Formula; System; Method; Remark; Core-level Ru 3d5/2 binding energy (from the Fermi level, calibrated to one measured line) [eV]; Core-level Ru 3d5/2 binding-energy shift (relative to the substrate's own line) [eV]
clean (0001) surface of ruthenium; "surface Ru atom (bonded to 9 Ru, and to C of the adsorbate; 0.1 Å above the adsorbate-free surface's top heavy atom) beside intact adsorbed Co(CO)3(NO), adsorbed at a surface density of 0.99 × 10¹⁴ per cm²"; RPBE ΔSCF on r2SCAN+rVV10 geometries; "its lab check passed, but had no case like this; partly dissociated, with a bond stretched by over 18%"; 279.74; -0.26